Computed values

aluminum gallium phosphide (AlGa5P6) (No. 8), (010)-oriented surface, thickness t = 17.5 Å
functional: SevenNet-0 (machine-learned potential)
surface energy: 0.69 J/m2

Hg2 Se1 Te1 (No. 26), (110)-oriented surface, thickness t = 7.8 Å
functional: PBEsol
surface energy: 0.15 J/m2

K-Pt-Pd compound K4PtPd (No. 166), (11-20)-oriented surface, thickness t = 10.7 Å
functional: vdW-DF
remark: doubtful: it includes the strain energy of another functional's geometry
surface energy: 0.35 J/m2

Mn-Sn compound Mn3Sn (No. 194), (0001)-oriented surface, thickness t = 4.3 Å
functional: MACE-MPA-0 (machine-learned potential)
surface energy: 1.15 J/m2